formula; symmetry; theory; formation energy [eV atom⁻¹]
ZnSc2CrO6; P-1; r2SCAN+U; -2.87